Simulation summary

Ge₃Se₄(010) slab (C2/m), 5.6 Å film / HSE06 (remark: doubtful: this k-mesh is coarse for a metal) / ionization potential: 4.8 eV
MnCaCl₆, neutral V_{Cl} defect in a sheet, 32-atom cell / PBEsol / electron affinity: 6.0 eV
NaHgPbSb (F-43m), Se substituting for Sb, 1 in 8 / HSE06 / substitution energy: -0.6 eV
GaAl3PAs3 (Pmm2), neutral As vacancy (next to 4 Al), 32-atom cell / HSE06 / calculated widest gap near the Fermi level: 1.147 eV / calculated gap between filled and empty levels: 0.000 eV / net spin moment of the cell: 1 μB / largest spin moment on one atom: 0.082 μB
ordered PdTeSe₀.₅S₀.₅, B_{Se} defect in a sheet, 1 in 4 / optB88-vdW / density of states within about 0.4 eV of the Fermi level: 0.465 states/eV per atom
Co₆Zr₂B (Fm3̄m), neutral V_{Zr} defect, 36-atom cell / r²SCAN+rVV10 / density of states within about 0.4 eV of the Fermi level: 0.601 states/eV per atom / spin polarisation near the Fermi level: -70.71 % / net spin moment of the cell: 15.12 μB / largest spin moment on one atom: 0.960 μB
KBrF₄ (potassium tetrafluorobromate) (I4/mcm), neutral Fᵢ defect, 24-atom cell / SCAN0 / calculated widest gap near the Fermi level: 4.032 eV / calculated gap between filled and empty levels: 2.013 eV / net spin moment of the cell: 1 μB / largest spin moment on one atom: 0.677 μB
PdCs₂S₂ (Immm), Cl_{S} defect, 1 in 14 / WC (remark: doubtful: it includes the strain energy of another functional's geometry) / substitution energy: -0.1 eV
Au₃Pd₂₂Cu₂Y₉ (P1), far pair / rev-vdW-DF2 / density of states within about 0.4 eV of the Fermi level: 0.450 states/eV per atom
CuNiLaCa(010) slab (Amm2), 3.9 Å film / HSE06 (remark: doubtful: it includes the strain energy of another functional's geometry) / surface energy: 0.8 J/m²
HfZr3CN3 (Pm-3m), neutral N vacancy, 32-atom cell / HSE06 / density of states within about 0.4 eV of the Fermi level: 0.261 states/eV per atom
FeSeO₄ (iron(II) selenate) (Pmn2₁), N_{O} defect (site 1 of 3), 12.5% N / HISS (remark: not the ground state; doubtful) / calculated widest gap near the Fermi level: 3.221 eV